DFT results

formula	symmetry	method	density of states within about 0.2 eV of the Fermi energy [states/eV per atom]
trigonal Ti4V2CN	P-3m1	GGA-PBEsol	1.137